hydroxylated monoclinic ZrO2(-111), with 2.3 terminal OH, 2.3 bridging OH and 2.3 H2O per nm², surface Zr atom (bonded to 6 O; 2.1 Å below the surface's top heavy atom; one of 3 alike) by r²SCAN ΔSCF on r²SCAN+rVV10 geometries (remark: its lab check passed, but had no case like this; less sure for a transition metal in a compound) -> ΔBE(Zr 3d5/2) vs. the substrate peak 0.22 eV, initial-state term of ΔEB(Zr 3d5/2) relative to the substrate line 0.10 eV, final-state (screening) contribution to the Zr 3d5/2 binding energy shift from the substrate line 0.12 eV